Simulation summary

ordered Sn0.25Ge0.25Si0.5O2 (C2) was studied in PBE+D3(BJ) (remark: doubtful: it includes the strain energy of another functional's geometry), where its energy of mixing from SnSiO4 and GeSiO4 in the C2221 structure equals 0.040 meV/atom.